δ-Ni2Al3; vdW-DF-C09; DOS within ~0.2 eV of E_F 0.262 states/eV per atom
trigonal WNbSe3Te (space group P3m1, no. 156), neutral Te-on-Nb antisite defect, 24-atom cell, μ_i = μ_i(pure element); rev-vdW-DF2; defect formation enthalpy ΔH_f 4.2 eV
orthorhombic Li2TaNbO6(010) slab (space group Amm2, no. 38), 13.3 Å thick film; LDA; VBM depth below vacuum 7.9 eV
hexagonal boron arsenide (BAs) (space group P6_3/mmc, no. 194), ultrathin sheet, 2 ML; rev-vdW-DF2; cleaving energy 0.4 J/m²